Calculated properties

Calculations on Mg5Zn3Se6Te2 (P1, #1) (P1 site ordering, fraction of unlike pairs = 54%) with revPBE (remark: doubtful: it includes the strain energy of another functional's geometry) yield an energy relative to the P1 order with 58% unlike pairs of 12.88 meV/atom.